HSE06-D3(BJ)//r2SCAN+rVV10 predicts that a full inhibitor layer of ethanethiol (bound by EtSH + OH* → C2H5S* + H2O) on a-HfO2 slab with 6.7 surface OH per nm² (supercell area 1.19 nm², surface density 3.3 molecules per nm²) (remark: r2SCAN+rVV10 missed its lab check on layers' densities and losses; one patch of a glass that a learned potential made) has a mean ΔEr per molecule of -0.19 eV and a reaction energy of putting back the most weakly held molecule of -0.06 eV.